Calculated properties

NiSnBr6 in R3 was studied in PW91, where its calculated VBM–CBM gap equals 1.2 eV.
Within DFT-PBEsol, the (11-20) facet of SnGe4SeTe4 in R3m (8.4 Å thick) is found to have a calculated VBM–CBM gap of 0.5 eV.
Within DFT-PBEsol, the (1 0 0) facet of Co2PtAl in I4/mmm (5.5 Å thick) is found to have a calculated VBM–CBM gap of 0.0 eV.
W3Mo2 in Fmmm was studied in DFT-PBEsol, where its calculated VBM–CBM gap equals 0.0 eV.